Calculated properties

Calculations on MnSb3 (manganese antimonide) [Pnma] with DFT (r2SCAN) yield a magnetisation of 0.39 T and a spin polarisation at Fermi level of 22 %. Calculations on V6Fe5Co [Immm] with DFT (r2SCAN) yield a magnetisation of 0.12 T and a spin polarisation at Fermi level of 23 %. Calculations on Ca3FeCl8 (calcium iron chloride) [C222] with r²SCAN+U+rVV10 yield a magnetisation of 0.14 T. With DFT (r2SCAN), we obtain for Au3O4 (gold oxide) [P2_1/c] a magnetisation of 0.068 T and a spin polarisation at Fermi level of -1 %. Calculations on the Fe-Co-Rh-Pt compound FeCoRhPt [I-4m2] with DFT (r2SCAN) yield a magnetisation of 1.44 T and a spin polarisation at Fermi level of -45 %. Calculations on Ni4PtCu [Cmmm] with DFT (r2SCAN) yield a magnetisation of 0.53 T and a spin polarisation at Fermi level of -75 %. With DFT (r2SCAN), we obtain for Ni7Au [Fm-3m] a magnetisation of 0.64 T and a spin polarisation at Fermi level of -75 %. Calculations on NaSr2CeF8 [I-4m2] with r²SCAN+U yield a magnetisation of 0.062 T. Calculations on TlPuSn2Br8 [P2/m] with r²SCAN+rVV10 yield a magnetisation of 0.14 T. With r²SCAN+U, we obtain for orthorhombic trilithium hexafluorovanadate a magnetisation of 0.23 T. With DFT (r2SCAN), we obtain for L12 Ir3U a magnetisation of 0.093 T and a spin polarisation at Fermi level of 45 %. Calculations on the Ti-Fe-Ni compound Ti4FeNi [F-43m] with DFT (r2SCAN) yield a magnetisation of 0.026 T and a spin polarisation at Fermi level of 23 %.